DFT results

Task: estimate the r2SCAN+rVV10 result for antipolar o-HfO<sub>2</sub> (Pbca) with 6.25% Y cation substitution compensated by 1.56% vacancies on the O sublattice (-1% biaxial strain relative to the polar phase's (001) plane, lowest-energy orientation for this phase, one Hf<sub>30</sub>Y<sub>2</sub>O<sub>63</sub> SQS cell).
Answer: V per cation 32.98 Å³ and half the trace of the in-plane stress tensor (tensile positive) -3.8 GPa

Q: What does r2SCAN+rVV10 give for orthorhombic antipolar HfO<sub>2</sub> (space group No. 61, Pbca) containing calcium on 6.25% and tantalum on 12.5% of its cation sites (zero stress, one Hf<sub>26</sub>Ta<sub>4</sub>Ca<sub>2</sub>O<sub>64</sub> special quasirandom structure (SQS))?
A: The V per cation is 32.91 Å³.

Task: estimate the r2SCAN+rVV10 result for Lu-doped tetragonal (P42/nmc) HfO<sub>2</sub> with Lu on 6.25% of cation sites and compensating vacancies on 1.56% of O sites (-2% biaxial strain relative to the polar phase's (111) plane, lowest-energy orientation for this phase, one Hf<sub>30</sub>Lu<sub>2</sub>O<sub>63</sub> SQS cell) (remark: the tetragonal cell is distorted, and is tetragonal only on average).
Answer: V per cation 33.29 Å³ and half the trace of the in-plane stress tensor (tensile positive) -1.2 GPa

Task: estimate the r2SCAN+rVV10 result for HfO<sub>2</sub> (polar orthorhombic, Pca2_1) co-doped with La on 12.5% and Si on 6.25% of cation sites, with charge-compensating vacancies on 3.12% of the O sublattice (zero stress, one Hf<sub>26</sub>La<sub>4</sub>Si<sub>2</sub>O<sub>62</sub> special quasirandom structure (SQS)).
Answer: V per cation 34.40 Å³ and average polar distortion amplitude per anion, measured from the fluorite positions 0.241 Å

Q: What does r2SCAN+rVV10 give for (Ca, Si)-codoped Al<sub>0.75</sub>Sc<sub>0.25</sub>N in the rocksalt structure (2.08% and 2.08% of cation sites, respectively) (zero stress, one Al<sub>34</sub>Sc<sub>12</sub>SiCaN<sub>48</sub> special quasirandom structure (SQS))?
A: The V per cation is 18.32 Å³.

Q: What does r2SCAN+rVV10 give for cation-codoped polar orthorhombic HfO<sub>2</sub> containing Y (6.25% of cation sites) and Nb (6.25% of cation sites) ((001) film, -2% biaxial strain, one Hf<sub>28</sub>Y<sub>2</sub>Nb<sub>2</sub>O<sub>64</sub> SQS, lowest-barrier unconstrained switching path found, 32 f.u.)?
A: The volume per cation site (TS) is 32.57 Å³ and the calculated bandgap (at the transition state) is 3.59 eV.

Q: What does r2SCAN+rVV10 give for Hf-substituted wurtzite AlN (cation-site fraction 6.25%) with compensating cation vacancies (cation-site fraction 2.08%) ((0001) layer under equibiaxial strain of 0%, one Al<sub>44</sub>Hf<sub>3</sub>N<sub>48</sub> special quasi-random cell, domain-wall-free polarity inversion through the h-BN-like layered structure)?
A: The volume per cation site (TS) is 19.13 Å³, the c/a ratio at the transition state is 1.429 and the calculated bandgap (at the transition state) is 3.16 eV.

Q: What does r2SCAN+rVV10 give for tetragonal ZrO<sub>2</sub>:Ge,Sn (P42/nmc, 3.12% Ge and 3.12% Sn relative to all cations) (zero stress, one Zr<sub>30</sub>GeSnO<sub>64</sub> special quasirandom structure (SQS))?
A: The V per cation is 33.58 Å³.